| Compound | Space group | Case | Theory | Remark | Result |
|---|---|---|---|---|---|
| aqueous [In(C2H4NO2)(H2O)4]²⁺ | - | octahedral, singlet, ligand bound by 1 amine N and 1 carboxyl O; ligand, in any protonation state: glycinate | B3LYP-D4/C-PCM with no outer waters | - | O-H bond length of the most positive H 0.974 Å; zero-point energy 443.0 kJ/mol; coordination number of In 6 |
| amorphous In-Ga oxide (In:Ga = 3:1) | - | O atom (bonded to 4 In at 2.08 to 2.23 Å), defect-free, quenched sample 3 | LAK on r²SCAN geometries | such values missed their lab check; a learned potential made the glass | quadrupole coupling C_Q of ¹⁷O -2.16 MHz |
| BHCl$_2$* → BCl$_2$* + H* on Ru(0001) | - | - | harmonic transition-state theory on RPBE//rev-vdW-DF2 | - | log10 of the forward rate constant in s⁻¹ (200 °C) 12.2; log10 of the forward rate constant in s⁻¹ (300 °C) 12.5; log10 of the forward rate constant in s⁻¹ (400 °C) 12.7; log10 of the backward rate constant in s⁻¹ (300 °C, per site at unit coverages) 12.2; log10 of the reaction probability per collision from the gas (300 °C) 0.0 |
| beta-Ga$_2$O$_3$ | C2/m | nickel incorporated on the gallium sublattice (Ni$_\text{Ga}$), on Ga bonded to 6 O at 2.00 Å on average, magnetization 0 μB per cell at charge +1 and 1 μB per cell at charge 0 | HISS + one-dimensional multiphonon theory with HSE06 coupling | the host also self-traps holes; such values missed their lab check badly, and real capture can be far faster | direct multiphonon capture cross-section at 300 K (hole capture at charge 0) 1.3e-15 cm² |
| monoclinic (P21/c) ZrO$_2$ with Gd on 12.5% and Ce on 6.25% of cation sites and compensating vacancies on 3.12% of O sites | - | zero pressure, one Zr$_{26}$Gd$_4$Ce$_2$O$_{62}$ SQS | r²SCAN | not checked against measurements | mean optical permittivity 4.80 |
| CCCCC dissociation into CCC and C2 on the Si-terminated (011) surface of PtSi (lattice axes b < a < c) | - | - | optB88-vdW//rev-vdW-DF2 | not checked against measurements; the surface itself rearranges | reaction energy (each species adsorbed separately) 1.38 eV |
| antipolar orthorhombic (Pbca) HfO2 with Sn on 6.25% of the cation sites and uncompensated vacancies on 3.12% of the O sites | - | stress-free, one quasi-random Hf30Sn2O62 cell | r²SCAN+rVV10 | - | mean Bader charge of Sn 1.45 e; mean Bader charge of Hf 2.72 e; mean Bader charge of O -1.36 e |
| amorphous indium-gallium oxide (1:1 In:Ga) | - | O atom (bonded to 2 In and 1 Ga; 3.00 Å from the defect) at an O vacancy holding one H (charge +1; as H on metal; the missing O was bonded to 2 In and 2 Ga; nearest metals In at 2.2 Å, Ga at 2.4 Å, Ga at 2.4 Å, In at 2.8 Å and Ga at 3.4 Å) | r²SCAN | not checked against measurements; a learned potential made the glass; without the cell's charged background, about 0.2 eV higher per unit of positive charge; with the core hole its sign may differ | initial-state O 1s binding-energy shift (relative to its element's mean in the defect-free film) -0.27 eV; initial-state O 1s binding-energy shift (relative to the same atom without the defect) 0.18 eV |
| Si(100)-(2×1):H with one H on each dimer atom | - | etch step (*Ge)2(*GeH)SiH + H(g) → (*Ge)2SiH2 + *GeH• (H• breaking the Si-Ge dimer bond, from the Si side; Ge in place of three of the site's Si neighbours), lateral cell area of 1.18 nm² | r²SCAN+rVV10 | not checked against measurements | reaction energy (from the separated reactants to the product) -1.44 eV |
| polar orthorhombic (Pca21) ZrO2 with Y on 6.25% of the cation sites and compensating vacancies on 1.56% of the O sites | - | clamped to the polar phase's (001) plane at +1% biaxial strain, in its own lowest orientation, one quasi-random Zr30Y2O63 cell | HSE06 on r²SCAN+rVV10 geometries | not checked against measurements | energy relative to the polar Pca21 film -5.8 meV per formula unit |
| amorphous HfO2 between TiN(001) electrodes | - | Ti atom (bonded to 5 N at 2.07 to 2.16 Å and 1 O at 2.11 Å; in the electrode's outer plane) in a stack | r²SCAN | one small model of the interface; the stack has a lower, rebuilt form | Bader charge of Ti (ground state) 1.94 e |
| amorphous In-Ga-Zn-O (In:Ga:Zn = 2:1:2) | - | Ga atom (bonded to 5 O at 1.89 to 2.08 Å), non-defective cell, melt-quench realization 2 | LAK on r²SCAN geometries | such values missed their lab check; a learned potential made the glass | quadrupole coupling C_Q of ⁷¹Ga 13.8 MHz |
| Σ61 (954)[-111] symmetric tilt grain boundary in bcc Mo | - | - | r²SCAN + Landauer transport | this method missed its lab check; may not be converged | specific resistance 0.715 fΩ m²; mean electron reflection probability 46.1 %; Landauer conductance per area 0.6444 ×10¹⁵ S/m² |
| amorphous indium-gallium oxide (1:5 In:Ga) | - | O atom (bonded to 3 Ga; 3.13 Å from the defect) at an O vacancy (charge 0; the missing O was bonded to 1 In and 2 Ga; nearest metals In at 1.5 Å, Ga at 1.8 Å, Ga at 2.5 Å, Ga at 3.4 Å and Ga at 3.7 Å) | r²SCAN | not checked against measurements; a learned potential made the glass; with the core hole its sign may differ | initial-state O 1s binding-energy shift (relative to its element's mean in the defect-free film) 0.23 eV; initial-state O 1s binding-energy shift (relative to the same atom without the defect) 0.02 eV |
| single Ru adatom on fcc Co(100) | - | - | transition-state theory on RPBE | the same calculation in r2SCAN+rVV10 missed its lab check on barriers; the prefactor is assumed, and may be tenfold off | rate per path of exchange with a surface atom (25 °C) 1.6e-05 s⁻¹; rate per path of exchange with a surface atom (100 °C) 0.047 s⁻¹; rate per path of exchange with a surface atom (250 °C) 410 s⁻¹; rate per path of exchange with a surface atom (400 °C) 63000 s⁻¹ |
| wurtzite Al$_{0.75}$Sc$_{0.25}$N doped with 8.33% Y on the cation sites | - | (0001) layer under equibiaxial strain of +1%, one Al$_{32}$Sc$_{12}$Y$_4$N$_{48}$ special quasi-random cell, domain-wall-free polarity inversion through the h-BN-like layered structure | GGA-PBEsol | the same calculation in r2SCAN+rVV10 missed its lab check; real films switch at far lower fields | intrinsic coercive field from the path's steepest slope (forward) 18.1 MV/cm; intrinsic coercive field from the path's steepest slope (backward) 16.9 MV/cm |